Computed values

ordered LiTa₀.₅Nb₀.₅O₃ (C2) was studied in DFT-PBEsol, where its average distance from Nb to its 6 nearest neighbors equals 1.987 Å and its average distance from Ta to its 6 nearest neighbors equals 1.988 Å. Within DFT-PBEsol, Cd4ZnS3Se2 (R3m) is found to have a VRH shear modulus G of 17.90 GPa, a Young's modulus (Voigt–Reuss–Hill average) of 48.77 GPa, a second-order elastic constant C11 of 85.56 GPa and a second-order elastic constant C12 of 44.76 GPa.